Simulation summary

Formula & System & Theory & Remark & Result \\
\hline
amorphous Ga-Zn mixed oxide with a molar Ga-to-Zn ratio of 1:1 & Zn atom (bonded to 4 O; 2.11 Å from the defect) at an O vacancy holding one H (charge +1; as H on metal; the missing O was bonded to 1 Ga and 3 Zn; nearest metals Zn at 2.0 Å, Zn at 2.0 Å, Ga at 2.1 Å, Zn at 2.1 Å and Ga at 3.2 Å) & DFT-r2SCAN & such values missed their lab check; a learned potential made the glass; the sign means little, as η is near 1 & ⁶⁷Zn NQCC (C_Q) 22.9 MHz; quadrupolar asymmetry parameter η$_Q$ 0.98 \\
amorphous InGaZnO_x (In/Ga/Zn molar ratio 3/2/1) & Zn atom (bonded to 4 O at 1.88 to 2.08 Å), undefected host, quenched structure no. 7 & LAK on r2SCAN geometries & such values missed their lab check; a learned potential made the glass & ⁶⁷Zn NQCC (C_Q) -24.6 MHz \\